crystal	symmetry	system	functional	remark	result
reaction TaNBr* + H* → TaN* + HBr* on N-terminated ε-TaN(10-11)	-	-	r2SCAN+rVV10//rev-vdW-DF2	this method puts whole depositions too far uphill	reaction energy for separately adsorbed reactants and products 3.02 eV
amorphous HfO2 with 6.7 OH per nm²	-	tetrakis(tert-butoxo)hafnium adsorbed on a full inhibitor layer of trimethoxy(propyl)silane (bound by Si(nPr)(OMe)3 + H* → SiC5H13O2* + CH4O; 2.5 per nm²), 1.19 nm² cell	transition-state theory on r2SCAN+rVV10	not checked against measurements; crowded by its periodic images; one patch of a glass that a learned potential made; with estimated vibrations	decadic logarithm of the molecular desorption rate constant in s⁻¹ at 150 °C 11.2
the reaction AlFI3* → AlI3* + F* on Al/Rh-terminated RhAl(110)	-	-	harmonic transition-state theory on r2SCAN+rVV10//rev-vdW-DF2	the same calculation in rev-vdW-DF2 missed its lab check on barriers; only an estimate, as no saddle converged; further bonds break past the saddle	300 °C reverse rate constant per site at unit coverages, log10(k/s⁻¹) 11.2
one Sc atom on free-standing pristine monolayer 1H-MoSe2	-	-	r2SCAN+rVV10	this method missed its lab check; a lower state that displaces an atom of the sheet isn't counted	E_ads at the most favorable site, referenced to the isolated atom, positive for binding 2.00 eV; relative energy of the deepest site (zero: Sc atom in its bulk) 2.19 eV
a-InGaZnO4 at a low density of 4.75 g/cm³	-	O atom (neighbours Ga at 1.80 Å (which has 4 O), In at 2.17 Å (5 O), In at 2.29 Å (5 O)), defect-free, melt-quenched sample 6	r2SCAN meta-GGA	not checked against measurements; a learned potential made the glass	initial-state O 1s core-level binding energy shift relative to the O average in the defect-free film -0.28 eV
amorphous In-Ga-Zn-O (In:Ga:Zn = 3:1:2)	-	O atom (neighbours In at 2.05 Å (which has 5 O), In at 2.08 Å (5 O), In at 2.20 Å (6 O); 2.98 Å from the defect) at an O vacancy (charge +2; the missing O was bonded to 1 In, 1 Ga and 2 Zn; nearest metals Zn at 2.0 Å, Zn at 2.3 Å, In at 2.6 Å, Ga at 2.6 Å and In at 3.3 Å), broadening = 1 eV, energy calibrated to expt. ZnO peak	r2SCAN with a full core hole	such values missed their lab check; a learned potential made the glass	leading-edge position of the O K-edge XAS at σ_abs = 0.25 Mb 530.62 eV; centroid energy of the O K-edge absorption spectrum between 528 and 548 eV 538.30 eV; O K-edge XANES peak energy (peak 1 of 5) 532.8 eV; absorption peak position E_peak at the O K edge (peak 2 of 5) 535.6 eV; E_peak (O K-edge absorption, peak 3 of 5) 538.5 eV; X-ray absorption peak energy Ep (O K edge, 4th of 5 peaks) 541.0 eV
amorphous In-Ga-Zn-O (In:Ga:Zn = 1:3:2)	-	O atom (bonded to 3 In and 1 Zn; 3.78 Å from the defect) at interstitial H (charge -1; as H on metal; nearest metals Zn at 1.8 Å, In at 1.9 Å, Ga at 2.7 Å, In at 3.2 Å and Ga at 3.2 Å)	r2SCAN meta-GGA	such values missed their lab check; a learned potential made the glass; usually not the lowest form at this charge	¹⁷O NMR quadrupolar coupling parameter C_Q 2.58 MHz; electric-field-gradient (EFG) asymmetry η 0.74
NbOsTe4	#31	crystal structure from r²SCAN, cell edges a, b, c in order of increasing length	r2SCAN + Boltzmann transport with a constant mean free path	this method missed its lab check; without dispersion, so weakly bound layers or chains may lie too far apart; so anisotropic that a polycrystal's value can lie far from the mean	normal Hall coefficient at 295 K (low field along a, negative for n-type conduction) 31.0 ×10⁻¹⁰ m³/C; weak-field ordinary Hall coefficient at 295 K with the magnetic field along the b axis 12.8 ×10⁻¹⁰ m³/C; low-field ordinary Hall coefficient RH at 295 K for B ∥ c 15.3 ×10⁻¹⁰ m³/C; 295 K ordinary Hall coeff. (low field, avg. over directions, − for electrons, + for holes) 19.7 ×10⁻¹⁰ m³/C
amorphous In-Ga-Zn-O (In:Ga:Zn = 2:2:1)	-	O atom (bonded to 2 In, 1 Ga and 1 Zn at 1.88 to 2.25 Å), defect-free, melt-quenched sample 2	HSE06 on r2SCAN geometries	such values missed their lab check; a learned potential made the glass	¹⁷O NMR quadrupolar coupling parameter C_Q 1.59 MHz
a-Al2O3 with OH coverage of 7.2 nm⁻²	-	C atom (in CH3; bonded to 3 H, and to Al of the surface) of reacted InMe3 (split into C2H6In (on O) and CH3 (on Al)), surface coverage 0.90 nm⁻²	r2SCAN on r2SCAN+rVV10 geometries	one small patch, and a learned potential made the glass; the surface is metastable, as it has a lower form; other products may be lower	net Bader charge of the carbon atom in the ground state -0.69 e; QTAIM charge of C in the presence of the core hole, including the hole's charge -1.34 e; extra electrons in the adsorbate's Bader volumes with the core hole relative to the ground state (overestimate of charge transfer) 0.17
BCl3 + Al(C2H5)3 → BCl2CH2CH3 + Al(C2H5)2Cl (gas-phase ligand exchange)	-	-	transition-state theory with Eckart tunneling on PW6B95-D3(BJ)//ωB97X-D3(BJ)	not checked against measurements; overstated, as the saddle lies below the reactants	common logarithm of the high-pressure limiting rate coefficient in cm³ molecule⁻¹ s⁻¹ at 100 °C -14.9; common logarithm of the high-pressure limiting rate coefficient in cm³ molecule⁻¹ s⁻¹ at 200 °C -14.9; common logarithm of the high-pressure limiting rate coefficient in cm³ molecule⁻¹ s⁻¹ at 300 °C -14.9; common logarithm of the high-pressure limiting rate coefficient in cm³ molecule⁻¹ s⁻¹ at 400 °C -14.9
amorphous SiO2 with 4.1 OH per nm²	-	H2O adsorbed on a full inhibitor layer of pivalic acid (bound by tBuCOOH + OH* → C5H9O2* + H2O; 2.8 per nm²), 1.45 nm² cell	r2SCAN+rVV10	one patch of a glass that a learned potential made; the slab has a lower form	difference in cell dipole moment, after minus before adsorption (positive if its positive end points outward) -0.12 e Å; shift in the adsorption energy due to zero-point vibrations 0.07 eV; molar entropy of adsorption (harmonic) at 250 °C and 1 bar -116 J/(mol K)
SiCl3F(ads) → SiCl3(ads) + F(ads) on NiSi(111) with mixed Ni/Si termination	-	-	harmonic transition-state theory on optB88-vdW//rev-vdW-DF2	the same calculation in rev-vdW-DF2 missed its lab check on barriers; the path may rise further; only an estimate, as no saddle converged	log10 of the rate constant of the forward reaction in s⁻¹ at 200 °C 1.1; log10 of the rate constant of the forward reaction in s⁻¹ at 300 °C 3.1; log10 of the rate constant of the forward reaction in s⁻¹ at 400 °C 4.4; 300 °C reverse rate constant per site at unit coverages, log10(k/s⁻¹) -7.8; log10 of the reaction probability per incident gas molecule at 300 °C -9.1
Cl-passivated Si(111)	-	reaction AsH3(g) + Cl* → AsH2* + HCl(g) (exchange with a surface group; the two bonds swap partners) at a surface Si atom, 1.15 nm² supercell	r2SCAN+rVV10	-	TS bond length of the new As-Si bond 2.40 Å; TS bond length of the new H-Cl bond 1.73 Å; saddle-point distance R(As···H) of the bond broken in the reaction 1.60 Å; saddle-point distance R(Si···Cl) of the bond broken in the reaction 3.33 Å; transition-state ν_imag (lower bound) 657 cm⁻¹
Cu	#225	free-standing (100) slab, 0.72 nm thick,, slab of 4 atomic layers, ordered H adlayer (7.8 atoms/nm²) on the top surface, 300 K, transport along [001]	RPBE on rescaled r2SCAN geometries	not checked against measurements	ballistic conductance per unit width at E − EF = -0.2 eV 6.62 G₀/nm; ballistic conductance per unit width at E − EF = -0.1 eV 5.52 G₀/nm; ballistic conductance per unit width at E − EF = +0.1 eV 5.67 G₀/nm; ballistic conductance per unit width at E − EF = +0.2 eV 5.71 G₀/nm
[Ti(OH)(H2O)5]²⁺ dissolved in water	-	octahedral structure, 2S + 1 = 2	B3LYP-D4/C-PCM with no outer waters	-	distance from the most positive H to its bonded O atom 0.972 Å; ZPE 352.0 kJ/mol; coordination number of Ti 6
an adlayer of atomic O on Ir(211)	-	1.09 nm² cell	rev-vdW-DF2	-	Φ at 14.6 adsorbates per nm² 7.11 eV; average net Bader charge on each adsorbate at 14.6 nm^-2 -0.69 e; Φ at 16.4 adsorbates per nm² 7.49 eV; average net Bader charge on each adsorbate at 16.4 nm^-2 -0.68 e
one yttrium atom on an unsupported hexagonal BN monolayer with a 21.8° tilt boundary of five- and seven-membered rings, with B-B bonds	-	-	HSE06+rVV10 on r2SCAN+rVV10 geometries	the same calculation in r2SCAN+rVV10 missed its lab check	E_ads at the most favorable site, referenced to the isolated atom, positive for binding 1.95 eV; energy of the transition state for crossing the sheet, with the free atom as zero 2.82 eV; energy at the global minimum site vs. adatom on the pristine sheet -1.42 eV; ΔETS for passing through the sheet (ref. adatom on pristine sheet) 3.35 eV
amorphous In-Ga-Zn oxide (In:Ga:Zn = 1:3:6)	-	Zn atom (bonded to 5 O; 3.81 Å from the defect) at an O vacancy holding one H (charge -1; as H on metal; the missing O was bonded to 2 Ga and 1 Zn; nearest metals Ga at 1.8 Å, Zn at 2.0 Å, Ga at 2.4 Å, Zn at 2.5 Å and Zn at 3.1 Å)	HSE06 on r2SCAN geometries	such values missed their lab check; a learned potential made the glass; it may ionize in a larger cell; metals trap two of the electrons, and in HSE06 such forms are almost never as stable as charge +1	C_Q (e²qQ/h) of ⁶⁷Zn 20.4 MHz
scission of surface-bound CCCCC into surface-bound CCC and C2 on Mo(110)	-	-	harmonic transition-state theory on RPBE//rev-vdW-DF2	-	log10 of the rate constant of the forward reaction in s⁻¹ at 200 °C 7.4; log10 of the rate constant of the forward reaction in s⁻¹ at 300 °C 8.5; log10 of the rate constant of the forward reaction in s⁻¹ at 400 °C 9.2; 300 °C reverse rate constant per site at unit coverages, log10(k/s⁻¹) 0.5
the product complex of the gas-phase ligand exchange RhCl(PF3)2 + Al(CH3)3 → Rh(CH3)(PF3)2 + Al(CH3)2Cl	-	singlet	ωB97X-D3(BJ)	-	r(Al–Cl) for the bond made in the reaction 2.13 Å; Mayer bond order (MBO) of the Al–Cl bond created during the reaction 1.10
CH3N on Si-precovered (13.5 nm⁻²), Si-terminated CoSi2(111)	-	surface cell area 1.12 nm²	rev-vdW-DF2	the surface itself rearranges	shortest N–Si bond length between adsorbate and surface 1.91 Å; adsorbate C–H bond length 1.10 Å; adsorbate C–N bond length 1.49 Å
amorphous In-Ga-Zn-O (In:Ga:Zn = 10:1:1)	-	In atom (bonded to 5 O; 2.26 Å from the defect) at an O vacancy (charge +2; the missing O was bonded to 3 In; nearest metals In at 1.7 Å, In at 2.3 Å, In at 2.4 Å, In at 3.1 Å and In at 3.3 Å)	r2SCAN meta-GGA	not checked against measurements; a learned potential made the glass; includes a lasting rearrangement of the glass; without the cell's charged background, about 0.2 eV higher per unit of positive charge; with the core hole its sign may differ	initial-state In 1s core-level binding energy shift relative to the In average in the defect-free film 0.01 eV; initial-state indium 1s core-electron binding energy minus that of the same atom without the defect -0.02 eV
one Cu atom on free-standing monolayer 1H-WS2 with two neighbouring S vacancies in the upper face	-	where it lands from above	r2SCAN+rVV10	-	net atomic charge of Cu from Bader analysis 0.07 e; Hirshfeld atomic spin moment, Cu 0.09 μ_B; N↑ − N↓ 1 μ_B; d_min(Cu–W) 2.55 Å
formation of Me-amd* and Si* from SiC(CH3)(NCH3)2* on the (10-11) surface of ruthenium	-	Me-amd: N,N'-dimethylacetamidinate	rev-vdW-DF2	not checked against measurements	reaction energy for separately adsorbed reactants and products -1.45 eV
aqueous complex-formation reaction Cu(C2H4NO2)(H2O)4⁺ + C2H4NO2⁻ = Cu(C2H4NO2)2(H2O)⁰ + 3 H2O	-	ligand, in any protonation state: glycinate	r2SCAN-D4/SMD//B3LYP-D4 with 12 explicit outer waters	the same calculation in ωB97M-V/SMD missed its lab check; the method's mean absolute error on like measurements is 1.9 log units	binding constant expressed as log10 K at 25 °C 7.1
aqueous equilibrium C4H15N3²⁺ ⇌ C4H14N3⁺ + H⁺	-	ligand, in any protonation state: diethylenetriamine	ωB97M-V/SMD//B3LYP-D4 with no outer waters and a literature proton hydration energy	this method missed its lab check; the method's mean absolute error on like measurements is 3.0 log units	pK_a at 25 °C 5.5; standard Gibbs free energy of reaction at 25 °C 31.7 kJ/mol
ZnMe2 adsorbed on hydroxylated wurtzite ZnO(0001), with 5.6 bridging OH per nm²	-	coverage 0.92 per nm², reacted: split into ZnCH3 (on O) and CH3 (on Zn), 1 Zn-C bond opened	HSE06-D3//r2SCAN+rVV10	not checked against measurements; the slab has an unscreened polarization field; other products may be lower	energy change on reactive adsorption of the gas-phase molecule (negative if exothermic) -1.79 eV
isolated neutral La–Tl atom pair	-	state: lowest found, energy reference: free atoms	scalar-relativistic ωB97M-V	not checked against measurements; lacks spin-orbit coupling, which matters here	two-body interaction energy at 1.2 Å separation 156.5 eV; two-body interaction energy at 1.3 Å separation 105.2 eV; two-body interaction energy at 1.4 Å separation 71.93 eV; two-body interaction energy at 1.5 Å separation 49.75 eV; two-body interaction energy at 1.6 Å separation 34.53 eV; two-body interaction energy at 1.8 Å separation 16.37 eV
reaction YCl3(AsH3)(g) + e⁻ → YCl3⁺(g) + AsH3(g) + 2e⁻	-	-	ωB97M-V//ωB97X-D3(BJ)	not checked against measurements	reaction threshold energy from thermochemistry at 0 K 11.31 eV
gas-phase reaction CF3C(O)CCOH → CF3C(O)CCO + H	-	-	ωB97M(2)//PBE0-D3(BJ)	not checked against measurements	ΔH_rxn at 298 K 298.1 kJ/mol
vitreous MgAl2O4	-	reaction Mg-O + H2O → Mg-OH + H-O of one molecule with one Mg-O bond, one representative site: d(Mg–O) = 2.05 Å, attacked Mg neighbors 5 O, leaving O neighbors 3 Al + 1 Mg, ∠Mg–O–X = 96°, 111°, 114° from this bond	r2SCAN+rVV10	a learned potential made the glass; other bonds change too; the attacked bond doesn't fully break	reaction-energy zero-point correction ΔZPE (free gas and pristine glass as reference) 0.15 eV